Calculated properties

formula  symmetry  system  method  remark  result  observed
SmInS<sub>3</sub>  Pmc2<sub>1</sub>  -  HSE  -  mass per unit volume 5.17 g/cc; energy above the lowest-energy combination of other phases 11 meV atom⁻¹  SmInS3 (orthorhombic, Pbam): density 5.04 g/cm³ (X-ray density)
Au(SeO<sub>3</sub>)Cl  P-1  -  r²SCAN+rVV10  -  formation enthalpy -0.57 eV/atom  -
SrLa<sub>8</sub>Sc<sub>7</sub>O<sub>24</sub>  P-1  -  HSE  the magnetic order is undecided  site magnetic moment (max.) 0.36 μ_B; magnetization 0.02 T  -
LiSc<sub>2</sub>O<sub>3</sub>  Cmmm  (001) slab  r²SCAN+rVV10  -  surface energy per unit area 1.33 J/m^2  -
Hf<sub>3</sub>SbN  Cmcm  V<sub>N</sub><sup>×</sup> defect  r²SCAN  -  vacancy-induced change in total magnetic moment 0.00 μ_B  -
YZrSb  I4/mmm  (001) slab  r²SCAN+rVV10  -  work function Φ 2.52 eV  -
Ca2Pd9As3  C2/c  -  r²SCAN  -  formation enthalpy -0.63 eV/atom  -
tetragonal β-Bi<sub>2</sub>O<sub>3</sub>  -  (101) slab  r²SCAN  -  ionisation energy 5.00 eV  -
Cd<sub>2</sub>SnGeAs<sub>4</sub>  I-4  H<sub>i</sub> defect  r²SCAN+rVV10, against HSE06's band edges  -  formation energy of interstitial H⁺ with the Fermi level at the valence band maximum 1.03 eV  -
LaGeSe<sub>3</sub>  P2<sub>1</sub>/c  (012) slab  r²SCAN+rVV10  -  surface energy per unit area 0.58 J/m^2  -
Sr<sub>7</sub>CaTi<sub>12</sub>O<sub>32</sub>  Cm  -  HSE  -  calculated bandgap 4.54 eV  -
Ba<sub>7</sub>In<sub>3</sub>O<sub>2</sub>  Cmmm  -  r²SCAN  -  G 17 GPa; elastic modulus (E) 45 GPa  -
Sr2FeTaO6  P21/c  -  r²SCAN (on a learned potential's structures, which DFT didn't relax again where its forces were small, with any size correction from that potential's own relaxations)  here with no correction for the supercell's size  O vacancy migration barrier along the lowest-energy path 0.89 eV  -
gamma-GaSe  R3m  -  vdW-DF3-opt2  -  E<sub>exf</sub> 16.8 meV/Å²; ionisation energy of a free-standing layer 6.052 eV; total magnetic moment per area of an isolated single layer 0 μB per nm²; calculated difference between the minimum direct gap and the fundamental band gap of the freestanding monolayer 0.12 eV; calculated band gap shift of the free-standing single layer relative to the bulk 1.30 eV  -
AgGaCr<sub>4</sub>S<sub>8</sub>  F-43m  -  r²SCAN  -  B<sub>0</sub> 91 GPa  -
Ga2TeSe2  I41md  -  DD-r²SCANH with spin-orbit coupling  -  DD-r²SCANH direct–fundamental gap difference E<sub>g</sub>,dir − E<sub>g</sub> 0.11 eV  -
LaNb2O6  C2/m  -  r²SCAN  -  average volume per atom 14.2 A^3/atom  -
ZnAlAsS  Pmn2<sub>1</sub>  -  HSE  -  calculated minimum direct band gap 2.52 eV; mass per unit volume 3.86 g/cc; energy above the lowest-energy combination of other phases 2 meV atom⁻¹  -
MnSc<sub>7</sub>W<sub>12</sub>O<sub>48</sub>  P1  -  PBE0  -  formation enthalpy -2.60 eV/atom  -
τ-boride Co<sub>21</sub>Al<sub>2</sub>B<sub>6</sub>  -  (111) slab  r²SCAN  -  ΔE_COOH* (r2SCAN) -1.63 eV; ΔE_HCOO* (r2SCAN) -2.58 eV; COOH adsorption energy minus HCOO adsorption energy with the r2SCAN meta-GGA functional 0.951 eV  -
Hf4NbN4  I4/m  (310) surface  r²SCAN  -  ΔE_NH<sub>3</sub>* (r2SCAN) -0.98 eV  -
B20 CoSi  P213  (110) surface, no spin  GGA-PBEsol  -  work function Φ 5.04 eV  CoSi (P213): work function 4.87 eV (polycrystal)
Mg<sub>8</sub>Ag<sub>4</sub>Cd  I4/mmm  -  r²SCAN  -  magnetic moment per atom 0.00 μB/atom  -
Ag<sub>4</sub>ZrIr<sub>3</sub>(SO<sub>4</sub>)<sub>8</sub>  P-1  -  r²SCANh  -  mass per unit volume 4.86 g/cc; energy above the lowest-energy combination of other phases 43 meV atom⁻¹  -
CaC<sub>2</sub>-I  I4/mmm  -  B3LYP  -  magnetic moment per atom 0.00 μB/atom  -
anosovite-type Ta<sub>3</sub>N<sub>5</sub>  -  -  DD-r²SCANH with spin-orbit coupling  -  calculated bandgap 2.27 eV  -
Ag<sub>2</sub>CuSbTe<sub>4</sub>  I-42m  (101) slab  r²SCAN+rVV10  perhaps lowered by a distortion  surface energy per unit area 0.39 J/m^2  -
Zr<sub>5</sub>TaC<sub>6</sub>  C2/m  (10-1) slab  the study of adsorption in HSE06+D4 (starting from r²SCAN's structures)  -  energy of adsorption of CO from the D4-corrected HSE06 hybrid functional -1.64 eV  -
Cd<sub>2</sub>Ti<sub>3</sub>O<sub>8</sub>  C2/m  (31-1) slab  r²SCAN  -  surface energy per unit area 0.73 J/m^2  -
NaCu11(PO4)4  Cm  -  r²SCANh  -  magnetic moment per atom 0.00 μB/atom  -
Lu<sub>4</sub>GaS<sub>3</sub>  I4/mmm  -  r²SCAN+rVV10  -  magnetic moment per atom 0.00 μB/atom  -
Mn<sub>3</sub>Co<sub>3</sub>Ga<sub>2</sub>  Pmmm  (001) slab  RPBE  -  C adsorption energy (RPBE) 0.93 eV; RPBE adsorption energy of CH<sub>3</sub> 0.81 eV; ΔE_C* − ΔE_CH<sub>3</sub>* from RPBE 0.13 eV  -